We ran r2SCAN+rVV10 on a film of CuAu(101) on Al2O3(0001) (corundum structure) and found that its interface spacing is 2.08 Å.

We ran r2SCAN+rVV10 on Ag(111) on MgF2(101) (rutile structure) and found that its interface spacing is 2.48 Å.

We ran r2SCAN+rVV10 on Pd(001) on PbF2(111) (fluorite structure) and found that its interface spacing is 2.05 Å.

We ran r2SCAN+rVV10 on a film of K(110) on ZrC(110) (rock salt type) and found that its interface spacing is 2.43 Å.